Formula & System & Method & Remark & Result \\
\hline
amorphous oxide with a metal composition of In:Ga:Zn = 1:3:6 & O atom (bonded to 1 In, 2 Ga and 1 Zn at 1.87 to 2.28 Å), defect-free quenched configuration #6 & LAK on r2SCAN geometries & such values missed their lab check; a learned potential made the glass & ¹⁷O quadrupolar coupling constant C_Q -1.59 MHz \\
a-GaZnO (Ga:Zn = 5:1) & O atom (bonded to 3 Ga at 1.89 to 1.91 Å), defect-free quenched configuration #4 & r2SCAN with semicore states & such values missed their lab check; a learned potential made the glass & ¹⁷O quadrupolar coupling constant C_Q 6.09 MHz \\
amorphous In-Ga-Zn oxide (In:Ga:Zn = 1:2:1) & O atom (bonded to 1 In and 2 Ga; 3.99 Å from the defect) at interstitial H (charge -1; as a hydroxyl; nearest metals Ga at 2.4 Å, Ga at 2.4 Å, In at 2.8 Å, Ga at 2.9 Å and Ga at 3.0 Å) & LAK on r2SCAN geometries & such values missed their lab check; a learned potential made the glass; it may ionize in a larger cell; metals trap two of the electrons, and in HSE06 such forms are almost never as stable as charge +1; includes a lasting rearrangement of the glass & ¹⁷O quadrupolar coupling constant C_Q 4.82 MHz \\
a-GaZnO (Ga:Zn = 2:1) & O atom (bonded to 2 Ga and 2 Zn; 2.44 Å from the defect) at an O vacancy holding two H (charge 0; as two H on metals; the missing O was bonded to 2 Ga and 2 Zn; nearest metals Ga at 2.2 Å, Ga at 2.4 Å, Zn at 2.5 Å, Zn at 2.6 Å and Ga at 3.6 Å) & HSE06 on r2SCAN geometries & such values missed their lab check; a learned potential made the glass & ¹⁷O quadrupolar coupling constant C_Q -2.76 MHz \\
a-InGaO (In:Ga = 2:1) & O atom (bonded to 1 In and 2 Ga; 2.78 Å from the defect) at an O vacancy holding two H (charge +2; as one H on metal and a hydroxyl; the missing O was bonded to 2 In and 2 Ga; nearest metals Ga at 1.9 Å, In at 2.2 Å, In at 2.3 Å, Ga at 3.3 Å and Ga at 3.5 Å) & LAK on r2SCAN geometries & such values missed their lab check; a learned potential made the glass & ¹⁷O quadrupolar coupling constant C_Q 4.96 MHz \\
amorphous oxide with a metal composition of In:Ga:Zn = 3:2:1 & O atom (bonded to 4 In at 2.05 to 2.39 Å), defect-free quenched configuration #7 & r2SCAN with semicore states & such values missed their lab check; a learned potential made the glass & ¹⁷O quadrupolar coupling constant C_Q -2.94 MHz \\
amorphous In-Ga-Zn oxide (In:Ga:Zn = 3:1:1) & O atom (neighbours Zn at 1.85 Å (which has 4 O), Zn at 1.95 Å (4 O), In at 2.15 Å (5 O); 2.55 Å from the defect) at interstitial H (charge -1; as H on metal; nearest metals Zn at 1.6 Å, In at 1.9 Å, In at 2.3 Å, Zn at 3.0 Å and Zn at 3.5 Å) & r2SCAN meta-GGA & such values missed their lab check; a learned potential made the glass; usually not the lowest form at this charge & ¹⁷O quadrupolar coupling constant C_Q 4.68 MHz; asymmetry η$_{Q}$ of the quadrupole coupling tensor 0.34 \\
a-InGaO (In:Ga = 1:2) & O atom (bonded to 2 In and 1 Ga at 1.91 to 2.16 Å), defect-free quenched configuration #5 & LAK on r2SCAN geometries & such values missed their lab check; a learned potential made the glass & ¹⁷O quadrupolar coupling constant C_Q 5.55 MHz \\
amorphous oxide with a metal composition of In:Ga:Zn = 1:4:1 & O atom (bonded to 1 In, 1 Ga and 1 Zn; 3.54 Å from the defect) at an O vacancy holding one H (charge +1; as H on metal; the missing O was bonded to 1 In, 1 Ga and 1 Zn; nearest metals Ga at 2.1 Å, Zn at 2.1 Å, In at 2.7 Å, Ga at 2.7 Å and Zn at 3.1 Å) & r2SCAN meta-GGA & such values missed their lab check; a learned potential made the glass; the sign means little, as η is near 1 & ¹⁷O quadrupolar coupling constant C_Q 5.24 MHz; asymmetry η$_{Q}$ of the quadrupole coupling tensor 0.99 \\
a-InZnO (In:Zn = 5:1) & O atom (bonded to 2 In and 2 Zn; to 3 In and 1 Zn without the defect; 2.73 Å from the defect) at interstitial H (charge -1; as H on metal; nearest metals In at 1.9 Å, In at 1.9 Å, In at 2.3 Å, In at 3.0 Å and Zn at 3.6 Å) & HSE06 on r2SCAN geometries & such values missed their lab check; a learned potential made the glass; usually not the lowest form at this charge & ¹⁷O quadrupolar coupling constant C_Q -3.02 MHz \\
amorphous oxide with a metal composition of In:Ga:Zn = 2:3:1 & O atom (bonded to 2 In and 1 Ga; 3.23 Å from the defect) at an O vacancy (charge +2; the missing O was bonded to 2 In and 2 Ga; nearest metals Ga at 2.1 Å, In at 2.3 Å, Ga at 2.4 Å, In at 2.7 Å and Ga at 3.3 Å) & LAK on r2SCAN geometries & such values missed their lab check; a learned potential made the glass & ¹⁷O quadrupolar coupling constant C_Q 3.46 MHz \\
amorphous In-Ga-Zn oxide (In:Ga:Zn = 2:1:1) & O atom (bonded to 3 In and 1 Ga; 2.98 Å from the defect) at an O vacancy holding two H (charge 0; as two H on metals; the missing O was bonded to 3 In; nearest metals In at 1.9 Å, In at 2.1 Å, In at 2.3 Å, In at 3.1 Å and Ga at 3.4 Å) & HSE06 on r2SCAN geometries & such values missed their lab check; a learned potential made the glass & ¹⁷O quadrupolar coupling constant C_Q 1.23 MHz \\
Ga$_{2}$O$_{3}$ (amorphous) & O atom (bonded to 3 Ga at 1.84 to 1.97 Å), defect-free quenched configuration #6 & LAK on r2SCAN geometries & such values missed their lab check; a learned potential made the glass & ¹⁷O quadrupolar coupling constant C_Q 6.75 MHz \\
amorphous oxide with a metal composition of In:Ga:Zn = 1:3:2 & O atom (bonded to 2 In, 1 Ga and 1 Zn; to 2 In and 1 Ga without the defect; 3.89 Å from the defect) at interstitial H (charge -1; as a hydroxyl; nearest metals Ga at 2.3 Å, Zn at 2.4 Å, Zn at 2.7 Å, In at 2.8 Å and Ga at 2.8 Å) & HSE06 on r2SCAN geometries & such values missed their lab check; a learned potential made the glass; metals trap two of the electrons, and in HSE06 such forms are almost never as stable as charge +1; includes a lasting rearrangement of the glass & ¹⁷O quadrupolar coupling constant C_Q 4.70 MHz \\
amorphous In-Zn oxide (In:Zn = 2:1) & O atom (bonded to 2 In and 2 Zn; 3.24 Å from the defect) at an O vacancy (charge 0; the missing O was bonded to 3 In; nearest metals In at 1.9 Å, In at 2.0 Å, In at 2.5 Å, Zn at 3.0 Å and Zn at 3.1 Å) & LAK on r2SCAN geometries & such values missed their lab check; a learned potential made the glass & ¹⁷O quadrupolar coupling constant C_Q -2.50 MHz \\
amorphous In-Ga oxide (In:Ga = 1:5) & O atom (bonded to 1 In and 2 Ga; to 2 In and 1 Ga without the defect; 3.59 Å from the defect) at interstitial H (charge -1; as a hydroxyl; nearest metals Ga at 2.5 Å, Ga at 2.6 Å, Ga at 2.8 Å, Ga at 3.0 Å and Ga at 3.2 Å) & HSE06 on r2SCAN geometries & such values missed their lab check; a learned potential made the glass; metals trap two of the electrons, and in HSE06 such forms are almost never as stable as charge +1; includes a lasting rearrangement of the glass & ¹⁷O quadrupolar coupling constant C_Q 6.01 MHz \\
a-InZnO (In:Zn = 1:5) & O atom (bonded to 2 In and 2 Zn; 2.99 Å from the defect) at interstitial H (charge -1; as H on metal; nearest metals In at 1.8 Å, Zn at 2.7 Å, In at 2.8 Å, Zn at 2.9 Å and Zn at 2.9 Å) & HSE06 on r2SCAN geometries & such values missed their lab check; a learned potential made the glass; usually not the lowest form at this charge; includes a lasting rearrangement of the glass & ¹⁷O quadrupolar coupling constant C_Q 2.52 MHz \\
a-InZnO (In:Zn = 1:3) & O atom (bonded to 2 In and 3 Zn; to 2 In and 2 Zn without the defect; 2.80 Å from the defect) at interstitial H (charge -1; as a hydroxyl; nearest metals In at 2.4 Å, In at 2.5 Å, Zn at 2.6 Å, Zn at 2.8 Å and In at 3.0 Å) & HSE06 on r2SCAN geometries & such values missed their lab check; a learned potential made the glass; it may ionize in a larger cell; metals trap two of the electrons, and in HSE06 such forms are almost never as stable as charge +1 & ¹⁷O quadrupolar coupling constant C_Q 2.94 MHz \\
amorphous oxide with a metal composition of In:Ga:Zn = 2:1:2 & O atom (neighbours Zn at 2.01 Å (which has 5 O), In at 2.20 Å (6 O), In at 2.21 Å (6 O), In at 2.22 Å (4 O); 2.66 Å from the defect) at an O vacancy holding two H (charge 0; as two H on metals; the missing O was bonded to 3 In and 1 Zn; nearest metals In at 2.0 Å, Zn at 2.1 Å, In at 2.2 Å, In at 2.3 Å and Zn at 3.6 Å) & LAK on r2SCAN geometries & such values missed their lab check; a learned potential made the glass & ¹⁷O quadrupolar coupling constant C_Q 2.92 MHz; asymmetry η$_{Q}$ of the quadrupole coupling tensor 0.66 \\
a-InGaO (In:Ga = 1:1) & O atom (bonded to 2 In and 2 Ga; 2.72 Å from the defect) at interstitial H (charge -1; as a hydroxyl; nearest metals Ga at 2.3 Å, Ga at 2.6 Å, In at 2.6 Å, Ga at 2.7 Å and In at 2.7 Å) & LAK on r2SCAN geometries & such values missed their lab check; a learned potential made the glass; metals trap two of the electrons, and in HSE06 such forms are almost never as stable as charge +1; includes a lasting rearrangement of the glass & ¹⁷O quadrupolar coupling constant C_Q 3.01 MHz \\
amorphous Ga-Zn oxide (Ga:Zn = 1:1) & O atom (bonded to 2 Ga and 2 Zn; 2.99 Å from the defect) at an O vacancy holding one H (charge -1; as H on metal; the missing O was bonded to 2 Ga and 1 Zn; nearest metals Ga at 1.9 Å, Zn at 2.1 Å, Ga at 2.6 Å, Zn at 3.0 Å and Zn at 3.1 Å) & LAK on r2SCAN geometries & such values missed their lab check; a learned potential made the glass; metals trap two of the electrons; the sign means little, as η is near 1 & ¹⁷O quadrupolar coupling constant C_Q 2.31 MHz \\
amorphous oxide with a metal composition of In:Ga:Zn = 4:1:1 & O atom (bonded to 3 In; 3.33 Å from the defect) at an O vacancy holding one H (charge -1; as H on metal; the missing O was bonded to 4 In; nearest metals In at 1.8 Å, In at 2.1 Å, In at 2.5 Å, In at 2.5 Å and Ga at 3.4 Å) & HSE06 on r2SCAN geometries & such values missed their lab check; a learned potential made the glass; it may ionize in a larger cell; metals trap two of the electrons, and in HSE06 such forms are almost never as stable as charge +1 & ¹⁷O quadrupolar coupling constant C_Q 5.85 MHz \\
amorphous oxide with a metal composition of In:Ga:Zn = 3:1:2 & O atom (bonded to 2 In and 2 Ga; to 2 In and 1 Ga without the defect; 2.42 Å from the defect) at an O vacancy with one H 2.0 Å away (charge -1; as H on metal; the missing O was bonded to 3 In; the metals nearest to the vacant site are In at 1.7 Å, In at 1.7 Å, In at 2.2 Å, Ga at 3.6 Å and Ga at 3.6 Å) & r2SCAN meta-GGA & such values missed their lab check; a learned potential made the glass; metals trap two of the electrons, and in HSE06 such forms are almost never as stable as charge +1; the sign means little, as η is near 1 & ¹⁷O quadrupolar coupling constant C_Q -2.15 MHz; asymmetry η$_{Q}$ of the quadrupole coupling tensor 0.95 \\
amorphous oxide with a metal composition of In:Ga:Zn = 1:1:2 & O atom (bonded to 1 In and 3 Zn; 2.92 Å from the defect) at an O vacancy with one H 4.3 Å away (charge -1; as H on metal; the missing O was bonded to 2 In and 2 Zn; the metals nearest to the vacant site are In at 1.7 Å, Zn at 1.9 Å, Zn at 2.0 Å, Zn at 2.6 Å and Zn at 3.3 Å) & r2SCAN meta-GGA & such values missed their lab check; a learned potential made the glass; it may ionize in a larger cell; metals trap two of the electrons, and in HSE06 such forms are almost never as stable as charge +1; includes a lasting rearrangement of the glass & ¹⁷O quadrupolar coupling constant C_Q 1.24 MHz; asymmetry η$_{Q}$ of the quadrupole coupling tensor 0.75 \\
amorphous oxide with a metal composition of In:Ga:Zn = 2:1:3 & O atom (bonded to 2 In and 2 Zn; 2.97 Å from the defect) at an O vacancy (charge 0; the missing O was bonded to 1 In, 1 Ga and 1 Zn; nearest metals Ga at 1.7 Å, Zn at 1.7 Å, In at 2.2 Å, In at 3.0 Å and Zn at 3.3 Å) & LAK on r2SCAN geometries & such values missed their lab check; a learned potential made the glass & ¹⁷O quadrupolar coupling constant C_Q 2.80 MHz \\
a-GaZnO (Ga:Zn = 1:5) & O atom (bonded to 1 Ga and 3 Zn at 2.03 to 2.12 Å), defect-free quenched configuration #6 & r2SCAN with semicore states & such values missed their lab check; a learned potential made the glass & ¹⁷O quadrupolar coupling constant C_Q 3.10 MHz \\
amorphous In2O3 & O atom (bonded to 3 In; 1.52 Å from the defect) at interstitial H (charge +1; as a hydroxyl; nearest metals In at 2.6 Å, In at 2.7 Å, In at 2.7 Å, In at 2.9 Å and In at 2.9 Å) & LAK on r2SCAN geometries & such values missed their lab check; a learned potential made the glass & ¹⁷O quadrupolar coupling constant C_Q 2.98 MHz \\
amorphous oxide with a metal composition of In:Ga:Zn = 5:1:6 & O atom (bonded to 1 In and 3 Zn at 1.92 to 2.14 Å), defect-free quenched configuration #7 & r2SCAN with semicore states & such values missed their lab check; a learned potential made the glass; the sign means little, as η is near 1 & ¹⁷O quadrupolar coupling constant C_Q -1.93 MHz \\
amorphous InGaZnO4 (cooled at 3 K/ps) & O atom (bonded to 1 In and 3 Zn; 2.57 Å from the defect) at an O vacancy (charge +2; the missing O was bonded to 2 In, 1 Ga and 1 Zn; nearest metals Zn at 2.3 Å, Ga at 2.3 Å, In at 2.4 Å, In at 2.4 Å and Zn at 3.7 Å) & LAK on r2SCAN geometries & such values missed their lab check; a learned potential made the glass & ¹⁷O quadrupolar coupling constant C_Q 3.31 MHz \\
amorphous oxide with a metal composition of In:Ga:Zn = 10:1:1 & O atom (bonded to 3 In at 2.02 to 2.18 Å), defect-free quenched configuration #5 & LAK on r2SCAN geometries & such values missed their lab check; a learned potential made the glass & ¹⁷O quadrupolar coupling constant C_Q 2.06 MHz \\
amorphous In-Ga oxide (In:Ga = 3:1) & O atom (bonded to 1 In and 2 Ga; 2.75 Å from the defect) at interstitial H (charge -1; as H on metal; nearest metals In at 1.8 Å, In at 2.3 Å, Ga at 2.4 Å, Ga at 2.6 Å and Ga at 2.9 Å) & LAK on r2SCAN geometries & such values missed their lab check; a learned potential made the glass; it may ionize in a larger cell; usually not the lowest form at this charge & ¹⁷O quadrupolar coupling constant C_Q 4.65 MHz \\